Computed values

| compound | space group | system | method | result |
|---|---|---|---|---|
| MoReS4 | No. 8 | uniaxially strained by +1.2% along [010] | PBEsol | density of states within about 0.2 eV of the Fermi level 0.472 states/eV per atom |
| Zr3CN2 | No. 164 | - | PBE | density of states within about 0.2 eV of the Fermi level 0.306 states/eV per atom; Drude plasma energy (mean over directions) 6.985 eV; Drude plasma energy (in the basal plane) 7.036 eV; Drude plasma energy (along c) 6.883 eV; resistivity times mean free path, ρλ (mean over directions) 8.924 10⁻¹⁶ Ω m²; resistivity times mean free path, ρλ (in the basal plane) 8.843 10⁻¹⁶ Ω m² |
| Ba3Al3SiGe2 | No. 155 | - | PBE | density of states within about 0.2 eV of the Fermi level 0.563 states/eV per atom |
| Hf4ZrC2N3 | No. 44 | biaxially strained by +1% in the (001) plane | PBE | density of states within about 0.2 eV of the Fermi level 0.271 states/eV per atom; energy relative to the unstrained cell 3.933 meV/atom; mean in-plane stress, positive in tension 5.348 GPa |
| TaWS4 | P-6m2 | -1% biaxial strain in the (0001) plane | PBE+D3(BJ) | density of states within about 0.2 eV of the Fermi level 0.382 states/eV per atom |
| Re2S3Se | - | freestanding sheet | PBE | density of states within about 0.2 eV of the Fermi level 0.279 states/eV per atom |
| TaTiCSi | No. 160 | - | TPSS | density of states within about 0.2 eV of the Fermi level 0.610 states/eV per atom |
| Hf2CH | No. 166 | - | rVV10 | density of states within about 0.2 eV of the Fermi level 0.520 states/eV per atom; mean Fermi velocity 4.176 10⁵ m/s |
| PtCaO2 | R-3m | - | PBEsol | density of states within about 0.2 eV of the Fermi level 1.559 states/eV per atom; mean Fermi velocity 1.774 10⁵ m/s; Drude plasma energy (mean over directions) 4.173 eV; Drude plasma energy (in the basal plane) 4.336 eV; Drude plasma energy (along c) 3.827 eV; resistivity times mean free path, ρλ (mean over directions) 8.808 10⁻¹⁶ Ω m² |
| TiOF | No. 166 | biaxially strained by +1% in the (0001) plane | PBE | density of states within about 0.2 eV of the Fermi level 0.711 states/eV per atom; spin polarisation near the Fermi level 97.72 %; largest spin moment on one atom 0.810 μB |
| CoW | No. 51 | - | revPBE | density of states within about 0.2 eV of the Fermi level 0.844 states/eV per atom; mean Fermi velocity 3.787 10⁵ m/s |
| NbP | No. 194 | - | rev-vdW-DF2 | density of states within about 0.2 eV of the Fermi level 0.513 states/eV per atom; mean Fermi velocity 4.339 10⁵ m/s; shear modulus (Hill average) 37.41 GPa; Young's modulus (Hill average) 102.9 GPa; energy relative to the I41md structure 483.1 meV/atom; Poisson's ratio (Hill average) 0.376 |
| B2 RhAl | - | - | LDA | density of states within about 0.2 eV of the Fermi level 0.253 states/eV per atom; shear modulus (Hill average) 103.7 GPa; Young's modulus (Hill average) 269.7 GPa; elastic constant C11 331.5 GPa; elastic constant C12 172.7 GPa; elastic constant C44 123.9 GPa |
| LaCuAl3 | I4mm | on the lattice of LaAuAl3 | AM05 | density of states within about 0.2 eV of the Fermi level 0.289 states/eV per atom |
| CdSnS2 | No. 25 | constrained to the PbSnS2 lattice | PBEsol | density of states within about 0.2 eV of the Fermi level 0.171 states/eV per atom |
| TaPF | No. 156 | uniaxially strained by +1% along [1-100] | PBE+D3(BJ) | density of states within about 0.2 eV of the Fermi level 0.648 states/eV per atom; mean Fermi velocity 3.740 10⁵ m/s; energy relative to the unstrained cell 0.703 meV/atom; uniaxial stress, positive in tension 1.391 GPa |
| ZrNb2N3 | No. 139 | - | optB88-vdW | density of states within about 0.2 eV of the Fermi level 0.414 states/eV per atom |
| Zr2Te3 | R-3 | +1.5% uniaxial strain along [0001] | PBEsol | density of states within about 0.2 eV of the Fermi level 0.476 states/eV per atom; energy relative to the unstrained cell 0.958 meV/atom; uniaxial stress, positive in tension 0.901 GPa |
| GaVC2 | P3m1 | - | PBEsol | density of states within about 0.2 eV of the Fermi level 0.275 states/eV per atom |
| RuRhCo2 | No. 65 | (001)-plane biaxial strain: +1.6%, cell clamped out of plane | PBEsol | density of states within about 0.2 eV of the Fermi level 1.403 states/eV per atom; mean Fermi velocity 3.462 10⁵ m/s; spin polarisation near the Fermi level -4.50 %; largest spin moment on one atom 0.975 μB; energy relative to the unstrained cell 11.60 meV/atom; mean in-plane stress, positive in tension 9.612 GPa |
| CaB3C3 | R3m | - | r2SCAN | density of states within about 0.2 eV of the Fermi level 0.337 states/eV per atom |
| Ta6GaPb | No. 200 | - | r2SCAN+rVV10 | density of states within about 0.2 eV of the Fermi level 1.280 states/eV per atom |
| Au2Cu2InSb | No. 107 | - | LDA | density of states within about 0.2 eV of the Fermi level 0.313 states/eV per atom |
| VPt2Se4Te2 | No. 12 | uniaxially strained by -1.6% along [010] | PBE+D3(BJ) | density of states within about 0.2 eV of the Fermi level 0.533 states/eV per atom; spin polarisation near the Fermi level 57.09 %; largest spin moment on one atom 1.508 μB; energy relative to the unstrained cell 1.356 meV/atom; uniaxial stress, positive in tension -1.286 GPa |